First-principles data

formula	space group	case	method	remark	result
tungsten sulfide selenide	P$\bar{3}$m1	-	r²SCAN+D4	-	heat of formation -0.8 eV per atom
Zn$_{2}$SrO$_{3}$	Cmc2$_{1}$	-	HSE	-	hole Fermi surface complexity factor (HSE06) 1.5; m$_{h}$* in the lightest direction (HSE06) 0.99 m_e; largest principal hole effective mass (HSE06) 8.48 m_e; minimum same-k energy spacing between the topmost valence band and the next near the valence band maximum in HSE06 0.05 eV; assured N$_{v}$*K* for holes (HSE06) 1.5; assured DOS mass m$_{d}$* for holes from HSE06 2.36 m_e
LBO (LiB3O5)	Pna21	(100) surface	r²SCAN	-	surface formation energy 0.8 J/m²
Na$_{2}$GeSe$_{3}$	P2$_{1}$/c	-	AMSET without the carriers' screening of phonons (r²SCAN's bands fitted to HSE06's, with spin-orbit coupling)	-	fraction of hole scattering due to polar phonons in the pure crystal at 600 K 99 %; AMSET p-type PF_best/PF_worst at 600 K and the optimal doping for the best axis 4.9; p-type PF_max (AMSET, best axis, 600 K) 2.3 μW/(cm K²); AMSET electrical conductivity at 600 K for a hole concentration of 10¹⁹ cm⁻³ 5 S/cm; hole mobility at p = 10¹⁹ cm⁻³ and 600 K (AMSET) 3 cm2/V·s
Ga$_{2}$Ir$_{2}$Y(112) surface	P4/nmm	-	r²SCAN	-	work function φ 4.4 eV
Ta$_{25}$Sr$_{4}$O$_{40}$	P2/m	-	r²SCAN, for the best-conducting or the mean polarisation	above a zero of ε1 at 0.73 eV that is too damped to count	lowest plasmon resonance energy (max-conductivity or avg. polarization) 13.95 eV
ZnYCsTe$_{3}$	Cmcm	-	Slack's formula on r²SCAN's elastic constants	-	lattice thermal conductivity at 300 K from the Slack model 1.2 W/m-K
Ta$_{2}$CN	P4/mmm	-	r²SCAN	-	atomic volume 11 Å^3/atom
SnBeK$_{2}$Te$_{4}$	I$\bar{4}$2m	-	PBE0	-	theoretical lowest direct bandgap 2.45 eV; density ρ 4.55 g/cc; formation energy with respect to competing phases 34 meV/atom
Al$_{2}$Ga$_{2}$Bi$_{2}$O$_{9}$	Pbam	-	G0W0@r²SCAN (with r²SCAN's spin-orbit coupling added)	-	theoretical smallest direct gap from G0W0 with spin-orbit coupling 4.71 eV; theoretical energy difference between the lowest direct and fundamental quasiparticle gaps (G₀W₀ including spin–orbit coupling) 0.00 eV
RuNi$_{3}$Si$_{4}$(10$\bar{1}$) surface	Pm	non-spin-polarized	r²SCAN	-	surface formation energy 1.9 J/m²
ordered Sn$_{0.5}$Ge$_{0.5}$O$_{2}$	I$\bar{4}$	-	r²SCAN	-	G-modulus 10 GPa; Young's modulus 26 GPa